DFT results

| Crystal | Symmetry | System | Method | Result |
|---|---|---|---|---|
| FePt$_{3}$Ni$_{2}$ | P1, No. 1 | P1 order | PBEsol | density of states within about 0.4 eV of the Fermi level 1.062 states/eV per atom; spin polarisation near the Fermi level -37.27 %; largest spin moment on one atom 3.054 μB; energy relative to the C2/m order -10.06 meV/atom |
| LiScPdGe | P$\bar{4}$3m, No. 215 | -1.5% biaxial strain in the (111) plane, other dimensions held | r2SCAN | density of states within about 0.4 eV of the Fermi level 0.436 states/eV per atom; energy relative to the unstrained cell 4.947 meV/atom; mean in-plane stress, positive in tension -3.198 GPa |
| AlB2-type manganese diboride | P6/mmm, No. 191 | +3.38% shear strain between [1-100] and [0001] | r2SCAN | density of states within about 0.4 eV of the Fermi level 0.145 states/eV per atom; energy relative to the unstrained cell 3.575 meV/atom; shear stress 4.277 GPa |
| CaFeRhP$_{2}$ | F222, No. 22 | I-4m2 order | r2SCAN | density of states within about 0.4 eV of the Fermi level 0.443 states/eV per atom |
| NbMo3SSe7 | P3m1 | - | GFN1-xTB (tight binding) | density of states within about 0.4 eV of the Fermi level 0.296 states/eV per atom |
| Au9CuAg2 | Cmmm | at 16 GPa | r2SCAN | density of states within about 0.4 eV of the Fermi level 0.244 states/eV per atom |
| MoNbS$_{4}$ | Pmma, No. 51 | - | HISS | density of states within about 0.4 eV of the Fermi level 0.286 states/eV per atom |
| ScZr$_{2}$NbC$_{4}$ | P2/m, No. 10 | - | HSE06 | density of states within about 0.4 eV of the Fermi level 0.123 states/eV per atom |